Simulation summary

rev-vdW-DF2//r2SCAN+rVV10 predicts that the reaction Ge-H* + ZrCl4 → Ge-ZrCl3* + HCl (ligand exchange on a hydrogen-ended surface) on dimerized Ge(100)-(2×1), θ(H) = 1 ML, one H on every dimer atom (1.28 nm² supercell) (remark: not checked against measurements) has an adsorption energy of the reactant before it reacts (negative values mean binding) of -0.48 eV, an energy of reaction between isolated reactants and isolated products of 1.03 eV, a product-complex energy relative to the separated reactants (products adsorbed, not yet desorbed) of 0.66 eV and a product desorption energy of 0.37 eV.
LAK on r2SCAN geometries predicts that an O atom (bonded to 1 In, 1 Ga and 2 Zn; to 1 Ga and 2 Zn without the defect; 3.84 Å from the defect) at an O vacancy (charge +2; the missing O was bonded to 1 Ga and 3 Zn; nearest metals Zn at 1.7 Å, Ga at 2.3 Å, Ga at 2.6 Å, Zn at 2.8 Å and Zn at 2.8 Å) in a-InGaZnO (In:Ga:Zn = 1:3:6) (remark: such values missed their lab check; a learned potential made the glass; includes a lasting rearrangement of the glass) has a NQCC C_Q for ¹⁷O of 1.97 MHz.
harmonic transition-state theory on rev-vdW-DF2 gives the reaction Hf(cyclo[CCHCHCHCH])Cp(NH)Cl* → Hf(cyclo[CCHCHCHCH])(NH)Cl* + (Cp)* on Hf/N-terminated HfN(100) (remark: this method missed its lab check on barriers) a log10 of the forward rate constant in s⁻¹ at 200 °C of -2.1, a log10 of the forward rate constant in s⁻¹ at 300 °C of 0.5, a log10 of the forward rate constant in s⁻¹ at 400 °C of 2.4 and a log10 of the reverse rate constant in s⁻¹ at 300 °C, per site at unit coverages of -3.4.
r2SCAN+rVV10 predicts that the (112) surface of tetragonal (P42/nmc) HfO2 (indexed on the primitive cell, with water at a chemical potential of -1.0 eV from a free molecule's energy at 0 K, lowest termination found) (remark: not checked against measurements) has a H2O surface density of 5.5 H2O per nm².
ωB97M-V//ωB97X-D3(BJ) predicts that gaseous LaCl(NHtBu) (name: (tert-butylamido)chlorolanthanum) (remark: not checked against measurements) has an adiabatic electron affinity (rearranged anion) of 0.91 eV.
LDA on PBEsol geometries predicts that Nb randomly substituted for Al in NiAl (Pm-3m, No. 221) (6% of Al sites or 2.8 defects per 100 total sites, initial magnetic moments parallel) has a N(E_F) of 0.42 states/(eV atom).
LAK with a full core hole on r2SCAN geometries gives an O atom (neighbours Ga at 1.85 Å (which has 4 O), In at 2.19 Å (6 O), In at 2.24 Å (6 O), In at 2.39 Å (6 O)) in a-InGaZnO (In:Ga:Zn = 2:1:3) (pristine, quenched model 1, 1 eV broadening, energies calibrated against the measured ZnO peak) (remark: such values missed their lab check; a learned potential made the glass) a rising-edge energy at 0.25 Mb in the O K-edge absorption spectrum of 532.23 eV, an O K-edge XAS centroid (528–548 eV) of 538.18 eV, a photon energy of the 1st of 2 absorption maxima at the oxygen K edge of 534.0 eV and an O K-edge XAS peak position (peak 2 of 2) of 537.6 eV.
PBEsol ΔSCF on r2SCAN+rVV10 geometries gives a C atom (bonded to 3 C) of intact adsorbed Pt(MeCp)Me3 on pristine GaAs (110) facet (surface concentration Γ = 0.74 nm⁻²) (remark: not checked against measurements; partly dissociated, with a bond stretched by over 18%) a core-level C 1s binding-energy shift (relative to C bonded to 3 C and Pt in gaseous Pt(MeCp)Me3) of -1.38 eV.
r2SCAN meta-GGA gives AlAs (F-43m, No. 216) (compressed along the [110] axis, cell otherwise free to relax) (remark: past the first instability in r2SCAN) a relative volume change at 14% compressive strain of -8.7 %, a relative volume change at 16% compressive strain of -10.2 %, a relative volume change at 18% compressive strain of -11.4 %, a relative volume change at 19% compressive strain of -11.7 % and a relative volume change at 20% compressive strain of -12.0 %.
r2SCAN with a full core hole predicts that an O atom (neighbours Zn at 2.00 Å (which has 4 O), In at 2.03 Å (5 O), In at 2.23 Å (6 O), In at 2.39 Å (6 O); 2.11 Å from the defect) at an O vacancy (charge +2; the missing O was bonded to 4 In; nearest metals In at 1.8 Å, In at 2.4 Å, In at 2.9 Å, In at 3.0 Å and Zn at 3.2 Å) in amorphous InZnO_x (In/Zn = 5/1) (1 eV smearing, energy calibration from the experimental ZnO peak position) (remark: not checked against measurements; a learned potential made the glass) has an oxygen K-edge photoabsorption cross section at peak 1 of 2 of 1.02 Mb and an O K-edge XANES peak height (absolute cross section, 2nd of 2 peaks) of 0.71 Mb.
harmonic transition-state theory on optB88-vdW//rev-vdW-DF2 gives the elementary step CH2NCCH* → CHCN* + CH2* over Al/Cu-terminated η2-CuAl(001) with lattice axes ordered b < c < a (remark: the same calculation in rev-vdW-DF2 missed its lab check on barriers) a log10 of the forward rate constant in s⁻¹ at 200 °C of 2.2, a log10 of the forward rate constant in s⁻¹ at 300 °C of 4.4, a log10 of the forward rate constant in s⁻¹ at 400 °C of 5.9, a log10 of the reverse rate constant in s⁻¹ at 300 °C, per site at unit coverages of -1.9 and a base-10 logarithm of the reactive sticking coefficient at 300 °C of 0.0.
DFT (PBEsol) gives the band of the Si-O stretch of OH bonded to Si (mixed with the bend of OH bonded to Si; motion of the slab's own bonds; the lower in wavenumber of 2 such; one mode per cell) at the reacting site before the step O-MoCl4* + N2H4 → O-MoCl3(NHNH2)* + HCl (earlier: MoCl5 binds at O-H and loses Cl as HCl) on hydroxylated (101) face of α-cristobalite SiO2 with 4.9 OH nm⁻² present as single silanols (1.6 nm² surface cell) (remark: such values missed their lab check in r2SCAN+rVV10) a harmonic frequency ω of 903 cm⁻¹.